When tetragonal TaIrRhZn in I-4m2, No. 119 (under uniaxial strain of +0.75% in the [001] direction) is calculated with DFT (PBEsol), the DOS within ~0.2 eV of E_F is 0.306 states/eV per atom, the average Fermi velocity is 7.047 10⁵ m/s, the ΔE vs. the undeformed cell is 0.499 meV atom⁻¹ and the uniaxial tensile stress (negative in compression) is 1.259 GPa.